Q: What does GGA-PBEsol give for a neutral Pt vacancy in FePtNi2 (space group I4/mmm) (32-atom cell)?
A: The DOS within ~0.4 eV of E_F is 0.971 states/eV per atom, the spin polarization P close to the Fermi level is -44.90 %, the total spin magnetic moment of the cell is 36.18 Bohr magnetons and the largest local spin magnetic moment μ_spin is 3.019 Bohr magnetons.

Task: estimate the LDA result for Ca3ZnO (space group R-3m).
Answer: DOS within ~0.4 eV of E_F 0.648 states/eV per atom

Task: estimate the HSE result for a neutral Se-on-Pd antisite defect (next to 6 Se) in palladium selenide Pd3Se4 (space group R-3m) (simulation box of 28 atoms).
Answer: DOS within ~0.4 eV of E_F 0.341 states/eV per atom

Task: estimate the LDA result for a neutral vacancy on the Pd sublattice in ScPdGa4 intermetallic (space group P2_1/m) (simulation box of 24 atoms).
Answer: DOS within ~0.4 eV of E_F 0.357 states/eV per atom

Q: What does GGA-PBEsol give for a Bi-on-Mo substitution in A15 Mo3Si (space group Pm-3n) (site fraction 1/24)?
A: The DOS within ~0.4 eV of E_F is 0.525 states/eV per atom.

Q: What does r2SCAN+SOC give for a neutral Sn-on-Pt antisite defect (site 2 of 5) in Pt12GaSn3 intermetallic (space group P4/mmm) (simulation box of 32 atoms)?
A: The DOS within ~0.4 eV of E_F is 0.447 states/eV per atom.

Q: What does HSE give for a neutral interstitial H atom in WMo3 intermetallic (space group Pm-3n) (simulation box of 32 atoms)?
A: The DOS within ~0.4 eV of E_F is 0.416 states/eV per atom.

Task: estimate the HISS result for the scandium tin sulfide Sc4SnS3 (space group Cmmm).
Answer: DOS within ~0.4 eV of E_F 0.322 states/eV per atom

Q: What does LDA give for Ga2Al4N3As3 (space group P3m1)?
A: The DOS within ~0.4 eV of E_F is 0.092 states/eV per atom.

Task: estimate the r2SCAN+rVV10 result for the zirconium tungsten oxide ZrWO4 (space group I4_1/amd).
Answer: DOS within ~0.4 eV of E_F 0.652 states/eV per atom

Task: estimate the HSEsol result for a neutral vacancy on the Pt sublattice (site 3 of 3) in lanthanum platinum gallium silicide La2Pt4Ga3Si (space group C222) (simulation box of 30 atoms).
Answer: DOS within ~0.4 eV of E_F 0.432 states/eV per atom

Task: estimate the HISS result for the palladium tin germanide Pd5SnGe (space group P4/mmm).
Answer: DOS within ~0.4 eV of E_F 0.162 states/eV per atom